Calculated properties

Q: What does rVV10 give for TeBr3 (Cm) (at 1 GPa) (remark: without LO-TO splitting)?
A: The highest phonon wavenumber at q = 0 (without LO–TO splitting) is 210 cm⁻¹.

Task: estimate the PET-OMAD-S+D3(BJ) (machine-learned potential) result for kesterite-type Cu2GeS4Zn (ε_biax = +2% in the (100) plane) (remark: without LO-TO splitting).
Answer: highest phonon wavenumber at q = 0 (without LO–TO splitting) 370 cm⁻¹

Task: estimate the HSE06 result for MoRh2 (Immm, no. 71) (remark: without LO-TO splitting).
Answer: highest phonon wavenumber at q = 0 (without LO–TO splitting) 224 cm⁻¹

Q: What does PBEsol give for Ba2H4Pt (I4/mmm, no. 139) (remark: without LO-TO splitting)?
A: The highest phonon wavenumber at q = 0 (without LO–TO splitting) is 1968 cm⁻¹.

Task: estimate the PBEsol result for LaPd2Sb2Sr (P-3m1, no. 164) (remark: without LO-TO splitting).
Answer: highest phonon wavenumber at q = 0 (without LO–TO splitting) 199 cm⁻¹

Q: What does r²SCAN give for K2Tl3InBr6 (C2) (+0.5% biaxial strain in the (001) plane) (remark: without LO-TO splitting)?
A: The highest phonon wavenumber at q = 0 (without LO–TO splitting) is 126 cm⁻¹.

Task: estimate the MACE-MPA-0 (machine-learned potential) result for Nb2O6Pb (C2/m, no. 12) (ε_biax = +1.5% in the (001) plane) (remark: without LO-TO splitting).
Answer: highest phonon wavenumber at q = 0 (without LO–TO splitting) 796 cm⁻¹

Q: What does r2SCAN+D3(BJ) give for ScBr2I (C2/m) (at 2 GPa) (remark: without LO-TO splitting)?
A: The highest phonon wavenumber at q = 0 (without LO–TO splitting) is 281 cm⁻¹.

Task: estimate the PBEsol result for AlBaSc (I4/mmm, no. 139) (remark: without LO-TO splitting).
Answer: highest phonon wavenumber at q = 0 (without LO–TO splitting) 250 cm⁻¹

Q: What does PBEsol give for CsHI2 (I4/mcm, no. 140) (remark: without LO-TO splitting)?
A: The highest phonon wavenumber at q = 0 (without LO–TO splitting) is 903 cm⁻¹.

Task: estimate the PBEsol result for C3NbVW (I4mm, no. 107) (uniaxial ε_[100] = +1.5%, ε⊥ = 0) (remark: without LO-TO splitting).
Answer: highest phonon wavenumber at q = 0 (without LO–TO splitting) 746 cm⁻¹

Task: estimate the r2SCAN+rVV10 result for GeS2Sb2Te2 (R3m, no. 160) (under +2.4% shear between [11-20] and [0001]) (remark: without LO-TO splitting).
Answer: highest phonon wavenumber at q = 0 (without LO–TO splitting) 249 cm⁻¹

Task: estimate the PBEsol result for CaCu2O4Si (I-42m, no. 121) (remark: without LO-TO splitting).
Answer: highest phonon wavenumber at q = 0 (without LO–TO splitting) 862 cm⁻¹

Q: What does PET-OMAD-S (machine-learned potential) give for AlIn3P2Sb2 (Cm, no. 8) (remark: without LO-TO splitting)?
A: The highest phonon wavenumber at q = 0 (without LO–TO splitting) is 346 cm⁻¹.

Q: What does PET-OMat-S (machine-learned potential) give for CaCo2PSi (I4mm, no. 107) (remark: without LO-TO splitting)?
A: The highest phonon wavenumber at q = 0 (without LO–TO splitting) is 379 cm⁻¹.

Task: estimate the HSEsol result for Ga2La3 (I4/mmm, no. 139) (ε_biax = +3% in the (001) plane) (remark: without LO-TO splitting).
Answer: highest phonon wavenumber at q = 0 (without LO–TO splitting) 124 cm⁻¹

Task: estimate the HSE06 result for O3W (Pbcn, no. 60) (ε_[100] = +1%, uniaxial) (remark: without LO-TO splitting).
Answer: highest phonon wavenumber at q = 0 (without LO–TO splitting) 1110 cm⁻¹

Task: estimate the PBEsol result for layered hexagonal MgMoN2 (ε_[0001] = +1%, uniaxial) (remark: without LO-TO splitting).
Answer: highest phonon wavenumber at q = 0 (without LO–TO splitting) 772 cm⁻¹

Task: estimate the PBEsol result for BaGe2PdSi (I4mm, no. 107) (ε_biax = +1% in the (100) plane) (remark: without LO-TO splitting).
Answer: highest phonon wavenumber at q = 0 (without LO–TO splitting) 277 cm⁻¹

Q: What does PBEsol give for Ba2HN2 (C2/c, no. 15) (ε_biax = -2% in the (001) plane) (remark: without LO-TO splitting)?
A: The highest phonon wavenumber at q = 0 (without LO–TO splitting) is 1340 cm⁻¹.

Task: estimate the PBEsol result for C4GeMoW2 (P3m1, no. 156) (ε_biax = -0.5% in the (11-20) plane) (remark: without LO-TO splitting).
Answer: highest phonon wavenumber at q = 0 (without LO–TO splitting) 740 cm⁻¹

Task: estimate the HSE06 result for AuO3Ta (R-3c, no. 167) (in the AgTaO3 lattice) (remark: without LO-TO splitting).
Answer: highest phonon wavenumber at q = 0 (without LO–TO splitting) 911 cm⁻¹

Q: What does MACE-MPA-0 (machine-learned potential) give for Al3BNP3 (Cm) (at 4 GPa) (remark: without LO-TO splitting)?
A: The highest phonon wavenumber at q = 0 (without LO–TO splitting) is 645 cm⁻¹.

Task: estimate the r²SCAN result for AgPdTi2 (Fm-3m, no. 225) (in the Sc2PdAg lattice) (remark: without LO-TO splitting).
Answer: highest phonon wavenumber at q = 0 (without LO–TO splitting) 158 cm⁻¹

Q: What does r²SCAN give for MnSiO3 (R-3) (remark: without LO-TO splitting)?
A: The highest phonon wavenumber at q = 0 (without LO–TO splitting) is 792 cm⁻¹.

Q: What does PBEsol give for Sr3TiAl2O9 (P-3m1) (-0.5% biaxial strain in the (0001) plane) (remark: without LO-TO splitting)?
A: The highest phonon wavenumber at q = 0 (without LO–TO splitting) is 761 cm⁻¹.

Task: estimate the r²SCAN result for Al8As7P (R3m, no. 160) (remark: without LO-TO splitting).
Answer: highest phonon wavenumber at q = 0 (without LO–TO splitting) 449 cm⁻¹

Task: estimate the PET-MAD-S 1.6+D3(BJ) (machine-learned potential) result for At6F3LaSc2 (Cm, no. 8) (in the LaY2F3At6 lattice) (remark: doubtful: a control may not isolate what it is meant to, or may not be quite as described; without LO-TO splitting).
Answer: highest phonon wavenumber at q = 0 (without LO–TO splitting) 387 cm⁻¹

Task: estimate the HSE06 result for Ba2MnO6Zr (Fm-3m, no. 225) (remark: not the ground state; without LO-TO splitting).
Answer: highest phonon wavenumber at q = 0 (without LO–TO splitting) 763 cm⁻¹

Task: estimate the PBEsol result for Zn2SnS4 (I-4) (on the lattice of Zn2SnSe4) (remark: without LO-TO splitting).
Answer: highest phonon wavenumber at q = 0 (without LO–TO splitting) 315 cm⁻¹

Task: estimate the PBEsol result for Mg2CdZnS4 (I-42m) (remark: without LO-TO splitting).
Answer: highest phonon wavenumber at q = 0 (without LO–TO splitting) 347 cm⁻¹

Q: What does r²SCAN give for Al2As3In2Sb (P-4m2, no. 115) (remark: without LO-TO splitting)?
A: The highest phonon wavenumber at q = 0 (without LO–TO splitting) is 354 cm⁻¹.